Calculated properties

Calculations on SSe3Zn4 in Cm with DFT-r2SCAN yield a calculated energy band gap of 1.97 eV.
Calculations on FeNiPt in I4mm (+2.4% biaxial strain parallel to (110), zero out-of-plane strain) with MS1 yield a DOS near E_F (about ±0.2 eV) of 0.631 states/eV per atom, an average Fermi velocity of 5.053 10⁵ m/s, an electron spin polarization in an energy window around E_F of -43.38 %, a maximum local spin moment of 3.123 μB, an E(ε) − E(0) of 18.81 meV per atom and a mean in-plane stress (negative in compression) of 9.738 GPa.
With DFT-r2SCAN, we obtain for Ge4Si3Zr in R3m a crystallographic density D_x of 4.195 g/cm³, an average nearest-neighbour interatomic distance of 2.430 Å, an a-axis length of 3.960 Å, a unit-cell edge length c of 40.74 Å and a ⟨d_NN⟩ (Zr site, 4-fold coordination) of 2.643 Å.
With MACE-MPA-0+D3(BJ) (machine-learned potential), we obtain for In2ZnSnN4 in Pm (remark: without LO-TO splitting) a highest phonon wavenumber at q = 0 (without LO–TO splitting) of 608 cm⁻¹.
With vdW-DF-C09, we obtain for Ba2In3Zn in Cm (using the Ba2MgIn3 cell parameters) a DOS near E_F (about ±0.2 eV) of 0.518 states/eV per atom.
With PET-OMat-S (machine-learned potential), we obtain for HgK2Se4Si in I-42m a lowest zone-center optical phonon frequency (negative if imaginary) of 35.40 cm⁻¹.
With DFT-PBEsol, we obtain for Cu2IrAg in P4/mmm a V/N of 13.2 Å³ per atom.
With DFT-HSE06, we obtain for O4PtRu in Cmmm a V/N of 10.5 Å³ per atom.